Formula & Symmetry & Theory & Average distance d$_{avg}$ from Ba to the 15 nearest atoms [Å] & Average distance d$_{avg}$ from Sr to the 15 nearest atoms [Å] \\
\hline
BaSr3Au4Sn2 & C2 & r2SCAN & 3.670 & 3.646 \\